Task: estimate the r²SCAN-D4/SMD//B3LYP-D4 result for aqueous HCl attack on the Sn-O bond joining Sn(OH)3 and OGa(OH)2(H2O) in a cluster model of an In/Ga/Zn/Sn oxide like IGZO or ITO (3 further explicit waters, etchant at 1 mol/L, its parts already together, a path on which the metal first binds the new group) (remark: this method missed its lab check; the change with temperature is unreliable; the metal has fewer neighbors than in many solids, so may react far more easily than its film; the metal may hold too few waters; ωB97M-V's barriers on metals are below measured ones; forms with a further bridge, which can be much lower, were left out).
Answer: log10 of the Eyring rate per bond in s⁻¹ (80 °C, 1 mol/L of preassociated etchant) 5.2

Task: estimate the HSE06-D3(BJ)//r²SCAN+rVV10 with a CCSD(T) cluster correction result for the etch step (*O)2Si(OH)2 + H2O(g) → (*O)Si(OH)3 + *OH (H2O breaking the Si-O back bond; once the site has reacted with 1 H2O) on amorphous SiO2 with 1.4 free OH per nm² (at the Si that starts bonded to O at 1.61, O at 1.62, O at 1.63 and O at 1.63 Å, whose 1.63 Å bond breaks, 1.45 nm² cell) (remark: r2SCAN+rVV10 missed its lab check on barriers; a higher saddle may lie on the way; one patch of a glass that a learned potential made; one site of one small amorphous model; the surface is metastable, as it has a lower form).
Answer: activation barrier (from the adsorbed state) 1.57 eV, transition-state energy (relative to the separated reactants) 0.99 eV and reverse barrier 1.14 eV

Task: estimate the harmonic transition-state theory on optB88-vdW//rev-vdW-DF2 result for the reaction CuCl* → Cu* + Cl* on Al-terminated θ-CuAl2(001) precovered with 19.2 H per nm² (1.46 nm² cell) (remark: the same calculation in rev-vdW-DF2 missed its lab check on clean surfaces' barriers; the surface itself rearranges; the barrier may be too high, as the path starts above the reactants' lowest state; the saddle has no imaginary mode on a rigid slab; the layer rearranges into a higher form than its reference, and a lower one may exist; the saddle is mainly another motion than the bond's breaking).
Answer: log10 of the backward rate constant in s⁻¹ (300 °C, per site at unit coverages) 7.1

Task: estimate the rev-vdW-DF2 result for an ordered monolayer of the alcohol C8H18O (R-OH → RO* + H*, R = octyl, H* on a surface anion) on clean wz-ZnO(10-10) surface (4.47 molecules per nm², 3 per cell) (remark: this kind of calculation missed its lab check; such changes were mostly too negative; protons moved, so the layer isn't quite the equation's product).
Answer: change in work function on coating (the step in the vacuum level, with no band bending) -1.00 eV

Task: estimate the rev-vdW-DF2 result for the dissociation of adsorbed SiH3Cl into adsorbed SiH2Cl and H on O-covered, Si-terminated tetragonal WSi2(112) (12.9 O nm⁻²) (1.24 nm² cell) (remark: this method missed its lab check on clean surfaces' barriers; the surface itself rearranges; may include a further rebuilding of the surface).
Answer: reverse activation barrier from the separately adsorbed products 1.39 eV and energy of the transition state relative to the gas-phase reactant 0.75 eV

Q: What does transition-state theory on r²SCAN+rVV10 give for the reaction Si-O + CH3OH → Si-OCH3 + H-O of one molecule with one Si-O bond in organosilicate glass (SiCOH) with 25% of the bridging O atoms replaced by CH2 (Si32C16O48H32 supercell) (at one 1.62 Å bond picked as typical, with the attacked Si bonded to 3 O and 1 C, and the leaving O to 2 Si at an angle of 143° to the bond) (remark: not checked against measurements; the glass is a bond-switching model; may be several orders of magnitude too high; rough, as the saddle's unstable mode wasn't resolved; a higher saddle may lie on the way; no tunnelling or back reaction)?
A: The log10 of the rate constant in s⁻¹ (once the molecule is beside the bond, 25 °C) is -28.0 and the log10 of the rate per bond in s⁻¹ (in equilibrium with the gas at 1 bar, 25 °C) is -28.0.

Task: estimate the PBEsol ΔSCF on r²SCAN+rVV10 geometries result for an N atom (in C8H21N3Ta; bonded to 2 H and Ta) of the adsorbed product of the step N-Ta(NtBu)(NEt2)2* + NH3 → N-Ta(NtBu)(NH2)(NEt2)* + HNEt2 (earlier: Ta(NtBu)(NEt2)3 binds at N-H and loses NEt2 as HNEt2) on NH2- and NH-covered beta-phase Si3N4(0001) (6.0 and 6.0 per nm², respectively) (coverage 0.67 per nm²) (remark: its lab check passed, but had no case like this; the product may have lower forms).
Answer: core-level N 1s binding energy (from the vacuum level of the adsorbate-free surface, calibrated to one measured line) 402.54 eV and core-level N 1s binding-energy shift (relative to the substrate's own line) 1.99 eV

Task: estimate the r²SCAN+rVV10 result for a substitutional B impurity at the Sb site (B_Sb) in stibnite Sb2S3 (on the 4c site with 6 S neighbours at a mean 2.84 Å).
Answer: distance from the B atom to its nearest neighbour, S (charge 0) 1.82 Å, displacement of the B atom from the lattice site (charge 0) 1.17 Å, distance from the B atom to its nearest neighbour, S (charge -2) 1.78 Å and displacement of the B atom from the lattice site (charge -2) 1.39 Å

Task: estimate the HSE06 ΔSCF on r²SCAN geometries result for the Al-Hf pair (Al_La–Hf_La) in A-La2O3 (charge -1, atom: Hf with 5 O at 2.04 to 2.34 Å and 1 Al at 3.14 Å, part of the defect) (remark: such values missed their lab check, which had only other elements; the frozen core may make Hf's shifts 10 to 20% too large).
Answer: core-level Hf 4f binding-energy shift (relative to Hf on La's site at charge +1) -1.52 eV

Task: estimate the r²SCAN+rVV10//rev-vdW-DF2 result for the reaction Ir(EtCp)(cod)* + O* → Ir(cyclo[CCH2CH2CHCHCH2CH2CH])(EtCp)* + OH* on Ir(211) precovered with 7.7 O per nm² (1.82 nm² cell, cod: 1,5-cyclooctadiene) (remark: the same calculation in rev-vdW-DF2 missed its lab check on clean surfaces' barriers; the clean surface was searched harder than the layer; it binds differently on the clean surface; the clean surface's cell may differ in width).
Answer: energy of the transition state less that on the clean surface, both relative to the gas 4.13 eV

Task: estimate the optB86b-vdW on r²SCAN geometries result for In dissolved in TaN in No. 189 (rich limits set by the pure elements or spontaneous vacancies, ignoring other compounds) (remark: not checked against measurements; may not be converged with the cell's size; this route is in doubt).
Answer: equilibrium activation energy of diffusion as an interstitial, from its most stable site (Ta-rich) 10.15 eV and equilibrium activation energy of diffusion as an interstitial, from its most stable site (N-rich) 12.83 eV

Task: estimate the rev-vdW-DF2 result for Au_5 on hydroxylated monoclinic HfO2(-111), terminal OH density 2.3 nm⁻², bridging OH density 2.3 nm⁻² (unreacted with the surface) (remark: the same calculation in r2SCAN+rVV10 missed its lab check).
Answer: energy of the heaped or upright form less the flat-lying form 0.06 eV

Task: estimate the ωB97X-D3(BJ) result for the product complex of the gas-phase ligand exchange Co(tmeda)Cl2 + SiH2I2 → Co(tmeda)ClI + SiH2ClI (quartet; tmeda: tetramethylethylenediamine).
Answer: Si-Cl distance (bond that the reaction forms) 2.06 Å and Si-Cl Mayer bond order (bond that the reaction forms) 1.08

Task: estimate the PBE0-D3(BJ)/SMD//B3LYP-D4 result for neutral hydrolysis of the W–N bond of WO2(OH)-NHWO2OH (a model cluster for the oxidized tungsten nitride surface) in water (3 further explicit waters, in pure water, hydrolysis) (remark: this method missed its lab check; includes the metal's uptake of water; the metal may hold too few waters; forms with a further bridge, which can be much lower, were left out).
Answer: Gibbs energy of the reactant complex relative to the separated reactants (25 °C) -36.2 kJ/mol, Gibbs energy of the transition state relative to the separated reactants (W-N breaks, 25 °C) -13.4 kJ/mol and Gibbs energy of the product complex relative to the separated reactants (25 °C) -98.0 kJ/mol

Task: estimate the PBE0-D3(BJ)//ωB97X-D3(BJ) result for the gas-phase dissociative electron attachment e⁻ + Zr(OMe)3(OSiMe3) → Zr(OMe)3 + OSiMe3⁻ (remark: not checked against measurements).
Answer: thermochemical threshold energy at 0 K 2.77 eV

Q: What does r2SCAN give for an O atom (bonded to 3 Ga; 2.34 Å from the defect) at interstitial H (charge -1; as a hydroxyl; nearest metals Ga at 2.4 Å, Zn at 2.4 Å, Ga at 2.5 Å, Ga at 2.5 Å and In at 2.8 Å) in amorphous multicomponent oxide with In, Ga and Zn cations in a mole ratio of 1:4:1 (remark: such values missed their lab check; a learned potential made the glass; metals trap two of the electrons, and in HSE06 such forms are almost never as stable as charge +1)?
A: The quadrupole coupling C_Q of ¹⁷O is 6.32 MHz and the field-gradient asymmetry η is 0.44.